DFT results

With LDA, we obtain for KHg2InSe4 (space group I222) (remark: doubtful: it relaxed to a cell whose proportions differ from the given one's by over 8%) an electron effective mass of 0.20 m_e.
Calculations on LiAlS2 (space group P3m1) with r²SCAN yield an electron effective mass of 0.58 m_e.
With LDA, we obtain for tetragonal InGaAl2N4 (indium gallium aluminum nitride) (space group P-42m, no. 111) an electron effective mass of 0.21 m_e.
With PBEsol, we obtain for monoclinic Cd3HgZn2Te5Se (space group Cm, no. 8) an electron effective mass of 0.04 m_e.
Calculations on orthorhombic In3AlSb3As (space group Pmm2, no. 25) with HSE06 yield an electron effective mass of 0.04 m_e.
Calculations on Na2AsH (space group I4mm) with MS2 yield an electron effective mass of 0.21 m_e.
With optB88-vdW, we obtain for trigonal Li2RhO2F (space group P-3m1, no. 164) an electron effective mass of 1.37 m_e.
With r²SCAN, we obtain for monoclinic Cs2Mg2Au2Se3S (space group Cm, no. 8) an electron effective mass of 0.43 m_e.
With PBEsol, we obtain for triclinic Al2AsPSe6Te2 (space group P1, no. 1) an electron effective mass of 0.83 m_e.
Calculations on rhombohedral Ca3Sb2S4Te2 (space group R-3m, no. 166) with r2SCAN+D3(BJ) yield an electron effective mass of 0.23 m_e.
With HSE06, we obtain for tetragonal AgCuHgSiTe4 (space group I-4, no. 82) an electron effective mass of 0.08 m_e.
With LDA, we obtain for orthorhombic MgHg2Te3 (magnesium mercury telluride) (space group Cmc21, no. 36) an electron effective mass of 0.03 m_e.
Calculations on tetragonal ScAgS2 (scandium silver sulfide) (space group P-421m, no. 113) with HSE12s (remark: doubtful) yield an electron effective mass of 0.84 m_e.
Calculations on orthorhombic Al3P2As (space group Imm2, no. 44) with r²SCAN (remark: doubtful) yield an electron effective mass of 0.32 m_e.
With PBEsol, we obtain for tetragonal TiSiO4 (space group I-4m2, no. 119) (remark: doubtful) an electron effective mass of 1.06 m_e.
With r2SCAN+D3(BJ)-ATM, we obtain for CsHTe (space group P21/m) an electron effective mass of 0.68 m_e.
With r2SCAN+rVV10, we obtain for trigonal Mg2MnHgTe4 (magnesium manganese mercury telluride) (space group P3m1, no. 156) (remark: not the ground state) an electron effective mass of 0.15 m_e.
Calculations on orthorhombic SrZn2O3 (strontium zinc oxide) (space group Immm, no. 71) with r²SCAN yield an electron effective mass of 0.30 m_e.
Calculations on orthorhombic Ba2GeO4 (space group Ama2, no. 40) with r2SCAN+D3(BJ)-ATM yield an electron effective mass of 0.41 m_e.
Calculations on rhombohedral B2NP (space group R3m, no. 160) with TPSS (remark: doubtful: the gap is so narrow that the bands may be inverted) yield an electron effective mass of 0.39 m_e.
With HSE06, we obtain for tetragonal KAuS2 (potassium gold sulfide) (space group P4/mbm, no. 127) an electron effective mass of 0.66 m_e.
With PBEsol, we obtain for tetragonal Ba2SrHf2O7 (barium strontium hafnium oxide) (space group I4/mmm, no. 139) an electron effective mass of 0.50 m_e.
Calculations on monoclinic ScSb3Se3Te3 (space group Pm, no. 6) with r2SCAN+rVV10 yield an electron effective mass of 0.30 m_e.
With r²SCAN, we obtain for tetragonal CaMgGe (calcium magnesium germanide) (space group P4/nmm, no. 129) (remark: doubtful) an electron effective mass of 0.27 m_e.
With optPBE-vdW, we obtain for orthorhombic CsCuSe (cesium copper selenide) (space group Cmcm, no. 63) an electron effective mass of 0.40 m_e.
With HISS+SOC, we obtain for trigonal InGa2Al3Sb6 (indium gallium aluminum antimonide) (space group P3m1, no. 156) an electron effective mass of 0.09 m_e.
Calculations on AgLiHgSiS4 (space group I-4) with mBJ yield an electron effective mass of 0.34 m_e.
Calculations on orthorhombic YCuSnS3 (yttrium copper tin sulfide) (space group Ama2, no. 40) with PBEsol yield an electron effective mass of 0.82 m_e.
With HISS, we obtain for tetragonal PtZnSi4N4 (space group P42/mcm, no. 132) an electron effective mass of 2.34 m_e.
Calculations on monoclinic AlGaSeS (space group Pm, no. 6) with BLYP+D3(BJ) (remark: doubtful) yield an electron effective mass of 0.44 m_e.
With r²SCAN, we obtain for Y2TaNbO8 (space group C2) (remark: doubtful: two programs disagree under PBEsol) an electron effective mass of 3.26 m_e.
With LDA, we obtain for MgGeO3 (space group R32) an electron effective mass of 0.32 m_e.